r2SCAN gives selenium replacing oxygen (site 8 of 9) in CaGeO3 wollastonite (substituted fraction x = 1/18) a substitution energy E_sub of 3.80 eV. AM05 gives rhodium replacing silicon in FeSi-type CoSi (substituted fraction x = 1/16) (remark: doubtful: it includes the strain energy of another functional's geometry) a substitution energy E_sub of 2.81 eV. SevenNet-0 (machine-learned potential) predicts that sulfur replacing fluorine in a sheet of AcFBrI (substituted fraction x = 1/9) has a substitution energy E_sub of 4.14 eV. r²SCAN+D3(BJ) predicts that C substituting for N (next to 4 Hf and 2 Zr) in Hf2Zr2NbN5 (space group I4mm) (1 in 25) has a substitution energy E_sub of 1.40 eV.